DFT results

Crystal & Symmetry & System & Functional & Remark & Charge-state -1 formation energy (E$_F$ at the VB maximum) [eV] & Charge-state -2 formation energy (E$_F$ at the VB maximum) [eV] \\
\hline
YAl3N4 & Cm & interstitial Ni, an ordered alloy, in the growth that favours it most, with chemical potentials relative to the elements of 0 eV for Ni & r2SCAN with HSE06 band edges & a lower state may be missing; not checked against measurements & 6.11 & 9.33 \\